First-principles data

compound	symmetry	system	functional	remark	result
diruthenium phosphide	Pnma	r2SCAN structure, axes b < a < c	PBEsol + Boltzmann transport with a constant mean free path	the same calculation in r2SCAN missed its lab check; a component's sign depends on the scattering that is assumed	ordinary weak-field Hall coefficient at 295 K (negative if electron-like) (field along a) 0.928 ×10⁻¹⁰ m³/C; ordinary weak-field Hall coefficient at 295 K (negative if electron-like) (field along b) -6.76 ×10⁻¹⁰ m³/C; ordinary weak-field Hall coefficient at 295 K (negative if electron-like) (field along c) 0.054 ×10⁻¹⁰ m³/C; ordinary weak-field Hall coefficient at 295 K (negative if electron-like) (averaged over directions) -1.93 ×10⁻¹⁰ m³/C
TiSnSb	Fddd	r2SCAN structure, axes a < b < c	r²SCAN with spin–orbit coupling + Boltzmann transport with a constant relaxation time	the same calculation in r2SCAN missed its lab check on Hall coefficients for a constant mean free path; the mean Hall coefficient's sign depends on the scattering that is assumed	ordinary weak-field Hall coefficient at 295 K (negative if electron-like) (field along a) -1.44 ×10⁻¹⁰ m³/C; ordinary weak-field Hall coefficient at 295 K (negative if electron-like) (field along b) -9.19 ×10⁻¹⁰ m³/C; ordinary weak-field Hall coefficient at 295 K (negative if electron-like) (field along c) -3.54 ×10⁻¹⁰ m³/C; ordinary weak-field Hall coefficient at 295 K (negative if electron-like) (averaged over directions) -4.72 ×10⁻¹⁰ m³/C
RbGa7	R-3m	r2SCAN structure	r²SCAN with spin–orbit coupling + Boltzmann transport with a constant mean free path	the same calculation in r2SCAN missed its lab check; a component's sign depends on the scattering that is assumed; so anisotropic that a polycrystal's value can lie far from the mean	ordinary weak-field Hall coefficient at 295 K (negative if electron-like) (field along a) -73.8 ×10⁻¹⁰ m³/C; ordinary weak-field Hall coefficient at 295 K (negative if electron-like) (field along c) -17.5 ×10⁻¹⁰ m³/C; ordinary weak-field Hall coefficient at 295 K (negative if electron-like) (averaged over directions) -55.1 ×10⁻¹⁰ m³/C
Au2TiAl	Fm-3m	r2SCAN structure	r²SCAN + Boltzmann transport with a constant relaxation time	this method missed its lab check on Hall coefficients for a constant mean free path; the lattice has imaginary phonons at 295 K in one or more functionals	ordinary weak-field Hall coefficient at 295 K (negative if electron-like) -3.94 ×10⁻¹⁰ m³/C
VCoB3	Cmcm	r2SCAN structure, axes c < a < b	LAK + Boltzmann transport with a constant mean free path	the same calculation in r2SCAN missed its lab check; the mean Hall coefficient's sign depends on the scattering that is assumed; so anisotropic that a polycrystal's value can lie far from the mean	ordinary weak-field Hall coefficient at 295 K (negative if electron-like) (field along a) -1.10 ×10⁻¹⁰ m³/C; ordinary weak-field Hall coefficient at 295 K (negative if electron-like) (field along b) -2.37 ×10⁻¹⁰ m³/C; ordinary weak-field Hall coefficient at 295 K (negative if electron-like) (field along c) 1.32 ×10⁻¹⁰ m³/C; ordinary weak-field Hall coefficient at 295 K (negative if electron-like) (averaged over directions) -0.714 ×10⁻¹⁰ m³/C
NbRuB	Pmma	r2SCAN structure, axes b < c < a	HSE06 + Boltzmann transport with a constant mean free path	the same calculation in r2SCAN missed its lab check; a component's sign depends on the scattering that is assumed; so anisotropic that a polycrystal's value can lie far from the mean	ordinary weak-field Hall coefficient at 295 K (negative if electron-like) (field along a) -1.22 ×10⁻¹⁰ m³/C; ordinary weak-field Hall coefficient at 295 K (negative if electron-like) (field along b) -11.8 ×10⁻¹⁰ m³/C; ordinary weak-field Hall coefficient at 295 K (negative if electron-like) (field along c) -5.42 ×10⁻¹⁰ m³/C; ordinary weak-field Hall coefficient at 295 K (negative if electron-like) (averaged over directions) -6.14 ×10⁻¹⁰ m³/C
HfOs2	P63/mmc	r2SCAN structure	PBEsol + Boltzmann transport with a constant relaxation time	the same calculation in r2SCAN missed its lab check on Hall coefficients for a constant mean free path	ordinary weak-field Hall coefficient at 295 K (negative if electron-like) (field along a) 2.25 ×10⁻¹⁰ m³/C; ordinary weak-field Hall coefficient at 295 K (negative if electron-like) (field along c) -8.35 ×10⁻¹⁰ m³/C; ordinary weak-field Hall coefficient at 295 K (negative if electron-like) (averaged over directions) -1.28 ×10⁻¹⁰ m³/C
LaSn	Cmcm	r2SCAN structure, axes c < a < b	r²SCAN + Boltzmann transport with a constant mean free path	this method missed its lab check; so anisotropic that a polycrystal's value can lie far from the mean	ordinary weak-field Hall coefficient at 295 K (negative if electron-like) (field along a) 1.26 ×10⁻¹⁰ m³/C; ordinary weak-field Hall coefficient at 295 K (negative if electron-like) (field along b) 4.40 ×10⁻¹⁰ m³/C; ordinary weak-field Hall coefficient at 295 K (negative if electron-like) (field along c) 2.93 ×10⁻¹⁰ m³/C; ordinary weak-field Hall coefficient at 295 K (negative if electron-like) (averaged over directions) 2.86 ×10⁻¹⁰ m³/C
Re3As7	Im-3m	r2SCAN structure	LAK + Boltzmann transport with a constant mean free path	the same calculation in r2SCAN missed its lab check; the mean Hall coefficient's sign depends on the scattering that is assumed	ordinary weak-field Hall coefficient at 295 K (negative if electron-like) 10.7 ×10⁻¹⁰ m³/C
HfPtAl	P-62c	r2SCAN structure	PBEsol + Boltzmann transport with a constant relaxation time	the same calculation in r2SCAN missed its lab check on Hall coefficients for a constant mean free path; so anisotropic that a polycrystal's value can lie far from the mean	ordinary weak-field Hall coefficient at 295 K (negative if electron-like) (field along a) 1.98 ×10⁻¹⁰ m³/C; ordinary weak-field Hall coefficient at 295 K (negative if electron-like) (field along c) 61.4 ×10⁻¹⁰ m³/C; ordinary weak-field Hall coefficient at 295 K (negative if electron-like) (averaged over directions) 21.8 ×10⁻¹⁰ m³/C
MgGa2	P63/mmc	r2SCAN structure	LAK + Boltzmann transport with a constant relaxation time	the same calculation in r2SCAN missed its lab check on Hall coefficients for a constant mean free path	ordinary weak-field Hall coefficient at 295 K (negative if electron-like) (field along a) -2.22 ×10⁻¹⁰ m³/C; ordinary weak-field Hall coefficient at 295 K (negative if electron-like) (field along c) -1.44 ×10⁻¹⁰ m³/C; ordinary weak-field Hall coefficient at 295 K (negative if electron-like) (averaged over directions) -1.96 ×10⁻¹⁰ m³/C
SrPtGe	P213	r2SCAN structure	r²SCAN + Boltzmann transport with a constant relaxation time	this method missed its lab check on Hall coefficients for a constant mean free path	ordinary weak-field Hall coefficient at 295 K (negative if electron-like) 12.4 ×10⁻¹⁰ m³/C
Li2AuIn	F-43m	r2SCAN structure	PBEsol + Boltzmann transport with a constant mean free path	the same calculation in r2SCAN missed its lab check	ordinary weak-field Hall coefficient at 295 K (negative if electron-like) 0.623 ×10⁻¹⁰ m³/C
C40 NbSi2	P6222	r2SCAN structure	r²SCAN with spin–orbit coupling + Boltzmann transport with a constant mean free path	the same calculation in r2SCAN missed its lab check; the mean Hall coefficient's sign depends on the scattering that is assumed	ordinary weak-field Hall coefficient at 295 K (negative if electron-like) (field along a) 1.19 ×10⁻¹⁰ m³/C; ordinary weak-field Hall coefficient at 295 K (negative if electron-like) (field along c) 4.57 ×10⁻¹⁰ m³/C; ordinary weak-field Hall coefficient at 295 K (negative if electron-like) (averaged over directions) 2.32 ×10⁻¹⁰ m³/C
Heusler Ni2ZrGa	Fm-3m	r2SCAN structure	r²SCAN with spin–orbit coupling + Boltzmann transport with a constant relaxation time	the same calculation in r2SCAN missed its lab check on Hall coefficients for a constant mean free path; the lattice has imaginary phonons at 295 K in one or more functionals; the mean Hall coefficient's sign depends on the scattering that is assumed	ordinary weak-field Hall coefficient at 295 K (negative if electron-like) 0.241 ×10⁻¹⁰ m³/C
SrBi3	Pm-3m	-	r²SCAN + Boltzmann transport with electron-phonon scattering	this method missed its lab check on Hall coefficients for a constant mean free path; without dispersion, so weakly bound layers or chains may lie too far apart	ordinary weak-field Hall coefficient at 295 K (negative if electron-like) 2.24 ×10⁻¹⁰ m³/C; phonon-limited Hall mobility at 295 K 5.6 cm²/(V s)